compound & symmetry & system & method & remark & calculated bandgap [eV] & measured \\
\hline
SnSc$_4$S$_3$ & Cmmm & - & DFT-HSE06 & - & 0.00 & - \\
Ti3WCo2 & P4/mmm & (101) surface, 11.5 Å film & DFT-HSE06 & - & 0.00 & - \\
CoCl$_3$ & P-31m & freestanding sheet, 2 layers & DFT-r2SCAN & - & 1.72 & - \\
InCu$_4$Mn & P6$_3$mc & - & optPBE-vdW & - & 0.00 & - \\
Al$_2$Pd$_4$YCa & P-6m2 & (11-20) surface, 6.5 Å film & DFT-r2SCAN & - & 0.00 & - \\
KP & P2$_1$2$_1$2$_1$ & - & HISS & - & 2.05 & - \\
ordered Si$_{0.5}$Sn$_{0.5}$ & P6$_3$mc & - & DFT-HSE06 & - & 0.75 & - \\
TiSiO4 & P-421m & (100) surface, 6.6 Å film & DFT-HSE06 & - & 4.01 & - \\
HfAs & Cmcm & - & DFT-HSE06 & - & 0.00 & - \\
GaNbF$_6$ & - & thin (001)-oriented layer, about 13 Å thick (on the ordered crystal's own axes), with Cl for the outermost F & DFT-HSE06 & - & 3.75 & - \\
Ag$_3$Pt$_2$ & R-3m & - & DFT-HSE06 & - & 0.00 & - \\
Sc$_5$SiTe$_5$ & C2/m & - & DFT-HSE06 & - & 0.00 & - \\
Sb2STe2 & Pm & - & HSE06+D3 & - & 0.50 & - \\
Au$_2$Mg$_4$Ca & P4$_2$/mnm & (001) surface, 11.1 Å film & DFT-HSE06 & - & 0.00 & - \\
Ge2SeTe & Pmc21 & sheet, 2 layers & GW (G₀W₀@r²SCAN) & doubtful: the cells may differ in a second way, such as a distortion that only some of them made, so their differences needn't come from the stated change & 0.95 & - \\
CoFe$_2$Hf$_6$N$_6$ & Fmmm & - & DFT-HSE06 & - & 0.00 & - \\
ZnCu$_2$IrSc$_4$ & R-3m & (10-10) surface, 4.0 Å film & DFT-r2SCAN & - & 0.00 & - \\
Pd$_2$PtY$_3$Mg$_3$ & P-62m & - & DFT-HSE06 & - & 0.00 & - \\
Li4BaBi2 & R-3m & (10-10) surface, 7.0 Å film & DFT-HSE06 & doubtful: the cells may differ in a second way, such as a distortion that only some of them made, so their differences needn't come from the stated change & 0.25 & - \\
PuB$_{12}$ & Fm-3m & (001) surface, 11.1 Å film & DFT-PBEsol & - & 0.00 & - \\
Cu$_3$RuLa$_4$ & Pmm2 & - & DFT-HSE06 & - & 0.00 & - \\
LaCu2 & - & (110) film, about 13 Å thick, with Ge for the outermost Cu & DFT-HSE06 & - & 0.00 & - \\
Co2Al5 & R-3m & - & DFT-r2SCAN & - & 0.00 & - \\
Pb4SnSeTe4 & I4mm & (110) surface, 12.7 Å film & HISS & - & 1.28 & - \\
CoPd$_2$K$_2$S$_4$ & Fmmm & (110) surface, 5.3 Å film & HISS & - & 1.22 & - \\
GaCo$_3$Ti$_2$ & P-3m1 & (10-10) surface, 3.5 Å film & DFT-r2SCAN & doubtful & 0.00 & - \\
Pb$_2$MgSSe$_2$ & Imm2 & (100) surface, 6.1 Å film & vdW-DF3-opt2 & - & 0.00 & - \\
ordered NbAs$_{0.5}$P$_{0.5}$ & Cm & - & DFT-r2SCAN & - & 0.00 & - \\
fcc Pd & - & (311) surface, 8.2 Å film & DFT-r2SCAN & - & 0.00 & bulk Pd (Fm-3m): band gap = 0 eV (a metal, no gap) \\
GaLa$_5$Se$_4$ & I4/m & (100) surface, 14.4 Å film & DFT-HSE06 & - & 0.00 & - \\
GaCuZr & F-43m & - & DFT-HSE06 & - & 0.00 & - \\
Sn$_4$PSe$_3$ & I4/mmm & - & HISS & - & 0.00 & - \\